formula  space group  case  functional  result  measured
URu2B2C  I4/mmm  -  r2SCAN  largest atom-resolved magnetic moment 1.86 μB; J_s 0.20 T; absolute value of the spin polarization at E_F 37 %; lowest energy among non-FM spin configurations, referenced to FM 44 meV per magnetic atom  -
β-SbO2  C2/c  -  r²SCAN+rVV10  mass density 6.72 g/cc; E_hull (compound itself excluded from the hull) -92 meV atom⁻¹; cohesive energy (E_coh) 4.40 eV/atom  SbO2 (phase not stated): density = 6.641 g/cm³ (powder, specific gravity, heated at 740-830 C for 21 h), cohesive energy = 4.1853 eV per atom (0 K)
Ti2O3(TeO3)  P31m  -  r²SCAN with independent particles and HSE06's gap, at 589 nm  optical birefringence at λ = 589 nm (provided ħω is below the direct bandgap) 0.274; index of refraction at λ = 589 nm (if hν is below the direct bandgap) 2.33  -
BiAsO3  Cc  -  r²SCAN+rVV10  dn_avg/dP 45.43 10⁻³ per GPa; maximum stress-optic coefficient 32.87 per TPa; maximum acousto-optical figure of merit n⁶p²/(ρv³) for longitudinal sound waves 121.97 10⁻¹⁵ s³/kg; largest Brillouin scattering figure of merit n⁷p²/ρv 1025 10⁻⁹ m² s/kg  -
Si12O23  P1  -  r2SCAN  mass density 2.29 g/cc; E_hull (compound itself excluded from the hull) 37 meV atom⁻¹; cohesive energy (E_coh) 6.41 eV/atom  -
KZn2As2  P-3m1  -  r²SCAN+rVV10  cell volume per atom 23.0 Å^3/atom  -
lithium hexatitanate  C2/m  -  HSE06, of the electrons alone, at long wavelengths  n_max − n_min 0.223; optical index n 2.045  -
CsCu2I3  Cmcm  -  HSE06  calculated minimum direct band gap 3.47 eV; mass density 4.65 g/cc; E_hull (compound itself excluded from the hull) -8 meV atom⁻¹  density = 5.01 g/cm³ (single crystal)
Li2MgIrGe  R3m  -  PBE  magnetic moment per atom 0.00 μB per atom  -
Pr3NbSb5  P6_3/mcm  -  r²SCAN+rVV10  mass density 7.67 g/cc; E_hull (compound itself excluded from the hull) 91 meV atom⁻¹; DOS at the Fermi level 0.51 per eV per atom  -
BaMg3Cd2  P6/mmm  wavelength: 800, thickness: 10  PBEsol, from the optical spectrum  intraband plasma energy ħω_p 4.69 eV  -
KNaCd2P2  Pmma  -  HSE06  calculated minimum direct band gap 0.94 eV  -
Sc3TlB  Pm-3m  -  r²SCAN, from the optical spectrum  intraband plasma energy ħω_p 2.84 eV  -
Ag2CuTaSe4  P-42m  -  PBE  magnetic moment per atom 0.00 μB per atom  -
Sr2CaGa6  P6/mmm  -  r2SCAN  flat-surface absorptance averaged over the solar spectrum 52 %; plasmonic FOM (−Re ε/Im ε) at 555 nm 0.25; optical reflectance for 555 nm light 49 %; light transmittance τ_v of a layer of thickness 10 nm under daylight illumination 39 %; polarised reflectance contrast ΔR at 555 nm 21 points; principal plasma energy ratio ħω_p,mid/ħω_p,max 1  -
RbYO2  P6_3/mmc  -  r²SCAN+rVV10  magnetic moment per atom 0.00 μB per atom  -
PbZn2PI3  Pm  -  r²SCAN+rVV10  heat of formation -0.46 eV/atom  -
pyrite-type platinum diphosphide  Pa-3  temperature: 300, grain: 20  r2SCAN  r2SCAN Boltzmann-transport lattice thermal conductivity κ_l along the best-conducting direction at room temperature 65.01 W/m-K; isotopically pure average lattice thermal conductivity at room temperature (r2SCAN, BTE) 68.06 W/m-K; Γ_4ph/Γ_total of heat-carrying phonons at room temperature (r2SCAN, BTE) 4 %; phonon mean free path at 50% cumulative lattice thermal conductivity at room temperature (BTE, r2SCAN) 252.2 nm  -
CaIrSi3  I4mm  -  r2SCAN  intraband plasma energy at the r2SCAN level 4.46 eV; line resistivity at 8 nm linewidth and 300 K (square cross-section, r2SCAN) 41.8 uOhm cm; phonon-limited electrical resistivity at 77 K from the Ziman formula 4.27 uOhm cm; r2SCAN relative temperature coefficient of the electron-phonon resistivity, d(ln ρ)/dT, at room temperature 0.38 % per K; Drude mean free time of electrons at room temperature from the r2SCAN functional 7.4 fs; resistivity ratio of the least conductive to the most conductive direction at the r2SCAN level 1.3  -
LuScS3  R3c  -  r²SCAN+rVV10  mass density 4.74 g/cc; E_hull (compound itself excluded from the hull) 28 meV atom⁻¹; cohesive energy (E_coh) 5.85 eV/atom  -
RbReSiN4  P6_3  -  r2SCAN  mass density 4.84 g/cc; E_hull (compound itself excluded from the hull) 17 meV atom⁻¹; cohesive energy (E_coh) 5.21 eV/atom  -
Cs2CaSnO4  I-4  -  r2SCAN  mass density 4.56 g/cc; E_hull (compound itself excluded from the hull) 57 meV atom⁻¹; cohesive energy (E_coh) 4.32 eV/atom  -
barium hexachloroplatinate(IV)  R-3  temperature: 300  Boltzmann equation in PET-MAD, on a structure that the potential relaxed and DFT didn't  fractional contribution of the wave-like channel to κ_ph at room temperature from the BTE using a machine-learning potential (MLP) 13 %; fractional four-phonon scattering rate Γ_4/Γ_tot of heat-carrying phonons at room temperature from the Boltzmann transport equation (BTE) using an ML interatomic potential 16 %; κ-weighted median phonon MFP (MLIP, BTE, 300 K) 8.9 nm  -
FeNi3N  Pm-3m  -  r2SCAN  v_F (rms) 2.23 10⁵ m/s; difference in squared plasma frequency (majority spin minus minority spin) 0.8 eV²  -